Calculated properties

crystal & space group & case & functional & remark & result \\
\hline
monoclinic Cd₂Zn₃S₅(010) slab & Cm & 5.8 Å film & HSE06 & - & calculated band gap E_g 3.13 eV \\
orthorhombic Fe₈Pt₄NiPd & Amm2 & - & EAM (force field) & doubtful: it relaxed to a cell whose proportions differ from the given one's by over 8% & speed of sound (shear waves, polycrystal) 1.994 km/s; Debye characteristic temperature from elastic data 289.4 K \\
monoclinic In₂Ga₄Te₃S₃ & Cm & - & rev-vdW-DF2 & - & calculated band gap E_g 0.95 eV \\
rhombohedral CaNiPt₃O₈ & R3̄m & neutral antisite Ni on the Pt sublattice, 26-atom cell, from the pure elements & HSE06 & - & formation energy -0.30 eV \\
tetragonal Ga₂Te₅ & I4/m & Ta incorporated on the Ga sublattice, 1 in 8 & r2SCAN & - & lattice parameter a 8.150 angstrom; c 6.967 angstrom; average of the 4 shortest interatomic distances from the doping site 2.714 angstrom; lattice volume change on a per-atom basis 1.001 % \\
hexagonal Zr₃Au₃Cu₂ & P6̄2m & - & HSE06 & - & calculated band gap E_g 0.00 eV \\
cubic LuAlF₆ & Fm3̄m & - & PBEsol+D3(BJ) & - & calculated band gap E_g 7.15 eV \\
NbMoCr2C2 & P4mm & - & r2SCAN & - & N(E) within ~0.2 eV of E_F 0.652 states/eV per atom \\
γ-Ti3O5 & C2/c & B substituting for O (site 1 of 3), 1 in 20 & PBEsol & - & N(E) within ~0.4 eV of E_F 0.531 states/eV per atom \\
tetragonal Ti₅Ru₃(110) slab & P4/mmm & 8.6 Å film & SOGGA & - & N(E) within ~0.2 eV of E_F 0.760 states/eV per atom \\
Pd6TeS5 & R32 & - & r2SCAN & doubtful: the cell and its end members may not have kept one structure & excess enthalpy over a mechanical mixture of P63/mmc PdTe and P63/mmc PdS 30.13 meV/atom \\
tetragonal CoNiCu(110) slab & P4mm & 5.2 Å film & HISS & doubtful: it includes the strain energy of another functional's geometry & E_surf 1.12 J m-2 \\
monoclinic RbGeF₂Cl & P2₁/m & - & HSE06 & - & calculated E_g (direct) 4.832 eV \\
c-BP & - & Cd incorporated on the B sublattice, 1 in 27 & DSH & doubtful & total spin moment per cell 0.250 μ_B; maximum local spin moment 0.024 μ_B \\
monoclinic Ta₃Mo & P2₁/m & - & PBEsol+DMFT & - & maximum PM-phase persistent d-shell moment 0.066 μ_B; highest instantaneous on-site magnetic moment of the d electrons 1.713 μ_B; mass enhancement m*/m 1.018 \\
trigonal NiAuSnSb & P3m1 & Ga incorporated on the Sn sublattice, 1 in 9 & MACE-MPA-0 (machine-learned potential) & - & substitution energy E_sub 0.00 eV \\
Mg2Cd2SeTe3 & Pmm2 & - & DD-r²SCANH & - & calculated largest eigenvalue gap in the neighborhood of the Fermi level 2.493 eV; calculated HOMO-LUMO energy gap ΔE_HL 2.493 eV \\
Pb8S5Se3 & Pm & neutral Pb-on-S antisite (site 1 of 5), 32-atom cell & LDA & doubtful: the moment doesn't fit the electron count, so bands are partly filled on this k-mesh & calculated HOMO-LUMO energy gap ΔE_HL 0.000 eV \\
orthorhombic ZrNi₂Si₂ & Fmmm & - & PBEsol & - & calculated band gap E_g 0.00 eV \\
CdMn₂Br₆ & - & neutral Br vacancy in a sheet, 36-atom cell & PBEsol & - & valence band maximum below the vacuum level 4.17 eV \\
monoclinic Cd₄S₃Se & Pm & neutral native Cd interstitial, 32-atom cell, from the pure elements & LDA & - & formation energy 1.96 eV \\
orthorhombic Mg₂InY₃Zn₃ & Amm2 & - & OFR2 & doubtful: it includes the strain energy of another functional's geometry & excess enthalpy over a mechanical mixture of P6̄2m MgYZn and P6̄2m InYZn -25.05 meV/atom \\
orthorhombic AgBi₃O₄Br₂ & Amm2 & Sn incorporated on the Bi sublattice (site 2 of 3), 1 in 9 & HSE06 & - & calculated largest eigenvalue gap in the neighborhood of the Fermi level 1.317 eV; calculated HOMO-LUMO energy gap ΔE_HL 1.317 eV; total spin moment per cell 1 μ_B; maximum local spin moment 0.181 μ_B \\
trigonal Ta₇BiGa₄C₄ & P3̄m1 & far pair & AM05 & - & N(E) within ~0.4 eV of E_F 0.403 states/eV per atom \\
tetragonal CrPd₁₄Te & P4/mmm & neutral Pd vacancy (site 2 of 5), 32-atom cell & r2SCAN & - & N(E) within ~0.4 eV of E_F 1.169 states/eV per atom; spin polarization ratio near the Fermi energy 22.87 %; maximum local spin moment 3.560 μ_B \\
Pb2CdSnTe4 & P4mm & (110) surface, 15.8 Å film & r2SCAN & - & N(E) within ~0.2 eV of E_F 0.040 states/eV per atom \\
orthorhombic TiCoP(001) slab & Pnma & 10.2 Å film & LDA & - & calculated band gap E_g 0.00 eV \\
cubic Mg₃CuO₄ & Pm3̄m & - & r²SCAN+D3(BJ) & doubtful: it includes the strain energy of another functional's geometry & enthalpy of formation -2.51 eV atom⁻¹ \\
tetragonal TiRu₂NiAl₂ & P4mm & Cd incorporated on the Al sublattice (next to 5 Al, 4 Ni, 4 Ru and 1 Ti), 1 in 8 & PET-MAD-S 1.6 (machine-learned potential) & - & substitution energy E_sub 2.16 eV \\
hexagonal SrNi₂Ge & P6₃/mmc & Pd incorporated on the Ni sublattice, 1 in 16 & MACE-MPA-0 (machine-learned potential) & - & substitution energy E_sub -0.51 eV \\
Ir2PtCo3 & P4/mmm & - & r2SCAN & - & net magnetic moment μ 1.41 μB per atom \\
monoclinic Y₄Si₃Ge₃ & Cm & - & r2SCAN & - & enthalpy of formation -0.77 eV atom⁻¹ \\